r2SCAN predicts that Cs4Ge4Ta2O15 (R-3m) has a calculated density of 5.19 g cm⁻³, a signed distance to the hull of all other phases (positive above) of 51 meV/atom and a cohesion energy of 5.32 eV/atom.